Within HSE06, the Ir5Co4 (110) surface in I4/mmm, tetragonal (t_film = 11.0 Å) (remark: not the ground state; doubtful: the cells may be in different spin or electronic states, so their differences needn't come from the stated change) is found to have a net spin moment of 1.1 μB/atom. A film with its surfaces parallel to the (110) planes of Zr3Fe2Rh (parent-cubic {110} orientation, thickness of about 9 Å, with replacement of the outermost iron by cobalt) was studied in HSE12, where its net spin moment equals 0.2 μB/atom. Within r²SCAN, the Pt2Ni3 (101) surface in I4/mmm, tetragonal (t_film = 10.6 Å) is found to have a net spin moment of 0.6 μB/atom. Within r²SCAN, the YMn6Ge6 (10-11) surface in P6/mmm, hexagonal (t_film = 11.6 Å) is found to have a net spin moment of 1.3 μB/atom. Within r²SCAN, MnNi4Si2Ge4 in I-42m, tetragonal is found to have a net spin moment of 0.4 μB/atom. Within r²SCAN, the NiCu (001) surface in I4_1/amd, tetragonal (t_film = 12.2 Å) is found to have a net spin moment of 0.3 μB/atom. Mo3Co in Pm-3n, cubic was studied in r²SCAN, where its net spin moment equals 0.5 μB/atom. Within HISS, an atomically thin sheet of NiCl2 in P6_3mc, hexagonal (1 ML) is found to have a net spin moment of 0.7 μB/atom.